{"compound": "orthorhombic Cu2GeSe3", "space_group": "Imm2", "system": "-1% equibiaxial strain in (001)", "method": "r²SCAN", "remark": "without LO-TO splitting", "highest phonon wavenumber at q = 0 (without LO–TO splitting) [cm⁻¹]": 274}